First-principles data

Pd2CuAl3 (P4/mmm, No. 123), (110) slab, 8.6 Å film / TM (remark: doubtful: it includes the strain energy of another functional's geometry) / E_surf: 1.55 J/m²
Sr3IrN3 (P63/m, No. 176), (0001) slab, 10.5 Å film / SG4 (remark: doubtful: it includes the strain energy of another functional's geometry) / E_surf: 0.66 J/m²
V2Ti2O7 (C2/m, No. 12), (010) slab, 12.8 Å film / GGA-PBEsol / E_surf: 0.95 J/m²
CaPt2GaSi (P4/nmm, No. 129), (100) slab, 4.1 Å film / GGA-PBEsol / E_surf: 1.17 J/m²
La3Al3Si (Imm2, No. 44), (010) slab, 11.0 Å film / PET-MAD-S 1.6 (machine-learned potential) / E_surf: 1.18 J/m²
YTaN2O (Pmc21, No. 26), (010) slab, 12.2 Å film / vdW-DF3-opt2 (remark: doubtful: it includes the strain energy of another functional's geometry) / E_surf: 1.06 J/m²
BaAu2GeTe4 (I222, No. 23), (010) slab, 11.9 Å film / PBEsol+D3(BJ) (remark: doubtful: it includes the strain energy of another functional's geometry) / E_surf: 0.48 J/m²
VW8 (I4/mmm), (110) surface, 19.9 Å film / HSE06 (remark: doubtful: it includes the strain energy of another functional's geometry) / E_surf: 3.74 J/m²